Computed values

monoclinic AsSe2 [C2/m], two-dimensional structure, number of layers: 3 by PBEsol+D3 → computed band gap 0.62 eV